Calculated properties

Q: What does r2SCAN give for the P 2p core level of zinc-blende BP (F-43m) (reference: CoP, in space group 62)?
A: The binding energy with respect to the top of the valence band is 129.20 eV, the XPS chemical shift is -0.30 eV, the core-level shift in the initial-state approximation is -1.28 eV and the core-level shift due to final-state effects is 0.98 eV.

Task: estimate the HSE06 result for the F 1s level in PNF<sub>2</sub> (Cmc2<sub>1</sub>).
Answer: binding energy with respect to the top of the valence band 683.72 eV

Q: What does HSE06 give for the Cu 2p3/2 level in NASICON CuTi<sub>2</sub>P<sub>3</sub>O<sub>12</sub>?
A: The binding energy with respect to the top of the valence band is 928.51 eV.

Task: estimate the HSE06 result for the As 3d5/2 level in GeAs<sub>2</sub>Te<sub>4</sub> (R-3m).
Answer: binding energy with respect to the top of the valence band 41.48 eV

Task: estimate the r2SCAN result for the Al 2p level in Al<sub>2</sub>SbAs (P-4m2) (reference: aluminium, in space group 225).
Answer: binding energy with respect to the top of the valence band 72.90 eV, XPS chemical shift 0.20 eV, core-level shift in the initial-state approximation -0.29 eV and core-level shift due to final-state effects 0.49 eV

Task: estimate the r2SCAN result for the Mg 2p core level of LiNbO3-type MgTiO3 (R3c) (reference: magnesium, in space group 194).
Answer: binding energy with respect to the top of the valence band 47.26 eV, XPS chemical shift -2.24 eV, core-level shift in the initial-state approximation -4.23 eV and core-level shift due to final-state effects 1.99 eV

Q: What does HSE06 give for the Zr 3d5/2 level in TiZr<sub>3</sub>Ba<sub>4</sub>O<sub>12</sub> (I4mm)?
A: The binding energy with respect to the top of the valence band is 177.69 eV.

Task: estimate the HSE06 result for the Bi 4f7/2 level in MoBi<sub>2</sub>O<sub>6</sub> (Pca2<sub>1</sub>).
Answer: binding energy with respect to the top of the valence band 155.22 eV

Task: estimate the r2SCAN result for the Cs 3d level in Ag<sub>5</sub>CsTe<sub>3</sub> (P4<sub>2</sub>/mnm) (reference: caesium, in space group 229).
Answer: binding energy with respect to the top of the valence band 724.97 eV, XPS chemical shift -1.63 eV, core-level shift in the initial-state approximation -2.23 eV and core-level shift due to final-state effects 0.60 eV

Q: What does r2SCAN give for the O 1s level in mullite-type Fe<sub>4</sub>Bi<sub>2</sub>O<sub>9</sub> (reference: IrO2, in space group 136)?
A: The binding energy with respect to the top of the valence band is 528.62 eV, the XPS chemical shift is -1.38 eV, the core-level shift in the initial-state approximation is -2.22 eV and the core-level shift due to final-state effects is 0.84 eV.

Q: What does r2SCAN give for the O 1s level in Cu<sub>3</sub>Sr<sub>2</sub>O<sub>5</sub> (Cmmm) (reference: IrO2, in space group 136)?
A: The binding energy with respect to the top of the valence band is 528.67 eV, the XPS chemical shift is -1.33 eV, the core-level shift in the initial-state approximation is -2.12 eV and the core-level shift due to final-state effects is 0.80 eV.

Task: estimate the HSE06 result for the Se 3d5/2 level in V<sub>2</sub>Se<sub>9</sub> (C2/c).
Answer: binding energy with respect to the top of the valence band 53.15 eV